Calculated properties

We ran TASK on r2SCAN geometries on the R3m phase of InGaZnO4 with titanium impurities occupying 4% of the gallium lattice sites (4.9×10²⁰ per cm³) (crystal with Ga and Zn in separate layers, periodic array of neutral dopants, at the undoped r2SCAN lattice, no spin-orbit coupling) (remark: not checked against measurements) and found that its Fermi energy measured from the bottom of the conduction band is 0.703 eV.